Compound	Space group	System	Theory	E_vac − E_CBM [eV]
HfSSe	Cm, No. 8	nanosheet, 1 layer	PBE0@PBE	4.32